- hydroxylated (101) face of α-cristobalite (SiO$_{2}$) bearing 4.9 Q³ silanols per nm², etch step (*O)3SiF + HF(g) + iPrOH(g) → (*O)2SiF2 + *OH + CH3(CH(CH3)(OH))(g) (HF breaking the Si-O back bond, with iPrOH as the proton's relay), 1.63 nm² cell: rev-vdW-DF2//r²SCAN+rVV10 (remark: not checked against measurements; a better way to the gas may need less) desorption energy of the gas-phase product 0.70 eV